At the r²SCANh level, Cu<sub>4</sub>B<sub>12</sub>S<sub>7</sub> (F4<sub>1</sub>32, #210) shows a calculated lowest direct bandgap of 1.28 eV, a mass per unit volume of 3.43 g/cc and an energy relative to the most stable decomposition products of 132 meV per atom.

According to HSE06 hybrid DFT, Ca<sub>2</sub>CuZn<sub>2</sub>Sb<sub>3</sub> (P6<sub>3</sub>/mmc, #194) (NM calculation) has a calculated lowest direct bandgap of 0.23 eV and a mass per unit volume of 5.32 g/cc.

At the HSE06 hybrid DFT level, BaCl<sub>2</sub>·2H<sub>2</sub>O (P4/nmm, #129) shows a calculated lowest direct bandgap of 6.23 eV.

At the HSE06 hybrid DFT level, LiGaSiO<sub>4</sub> (C222<sub>1</sub>, #20) shows a calculated lowest direct bandgap of 6.13 eV.

At the HSE06 hybrid DFT level, Sc3AlO6 (Pna21) shows a calculated lowest direct bandgap of 6.02 eV and a mass per unit volume of 3.86 g/cc.

At the HSE06 hybrid DFT level, Na3VO4 (P21/m) shows a calculated lowest direct bandgap of 5.41 eV.

At the DFT (PBE) level, Si<sub>3</sub>H<sub>2</sub> (Pmna, #53) shows a calculated lowest direct bandgap of 0.99 eV.

According to r²SCANh, Ag<sub>2</sub>BeSiS<sub>4</sub> (I-4, #82) has a calculated lowest direct bandgap of 3.55 eV, a mass per unit volume of 4.14 g/cc and an energy relative to the most stable decomposition products of -4 meV per atom.